According to r2SCAN on r2SCAN+rVV10 geometries, a surface O atom (bonded to 2 H and Al; donating an H bond to Cl, donating an H bond to O; level with the adsorbate-free surface's top heavy atom) beside intact adsorbed SiCl4 on AlN(0001), with OH on three in four of the top Al atoms and H2O on the rest (coverage 1.00 per nm²) (remark: the slab has an unscreened polarization field; the surface is metastable, as it has a lower form; partly dissociated, with a bond stretched by over 18%; a bond of the surface opens) has a Bader charge of O (ground state) of -1.45 e and a Bader charge of O (with the core hole, counting its charge) of -0.90 e.